Computed values

At the DFT-r2SCAN level, Ba4ScWReO12 in R3m shows an electron DOS effective mass of 8.9 m_0, a conduction band effective density of states Nc at room temperature of 6.7e+20 per cm³, an energy separation to the next conduction band of 0.11 eV, a hole mass of 4.3 m_0, a mh* (DOS) of 8.3 m_0 and a valence-band effective DOS at room temperature of 6e+20 per cm³.

According to r²SCAN+rVV10, alpha-lanthanum sulfide has an electron DOS effective mass of 0.62 m_0, a conduction band effective density of states Nc at room temperature of 1.2e+19 per cm³, an energy separation to the next conduction band of 0.61 eV, a hole mass of 1.0 m_0, a mh* (DOS) of 1.1 m_0 and a valence-band effective DOS at room temperature of 2.8e+19 per cm³.

According to r²SCAN+rVV10, C41H35FeNP2 in #1 has an electron DOS effective mass of 7.5 m_0, a conduction band effective density of states Nc at room temperature of 5.1e+20 per cm³, an energy separation to the next conduction band of 0.01 eV, a hole mass of 25 m_0, a mh* (DOS) of 11 m_0 and a valence-band effective DOS at room temperature of 8.9e+20 per cm³.

According to DFT-r2SCAN, Li2CeMnS4 in Imma has an electron DOS effective mass of 26 m_0, a conduction band effective density of states Nc at room temperature of 3.3e+21 per cm³, an energy separation to the next conduction band of the same spin of 0.00 eV, a hole mass of 0.99 m_0, a mh* (DOS) of 2.1 m_0 and a valence-band effective DOS at room temperature of 7.7e+19 per cm³.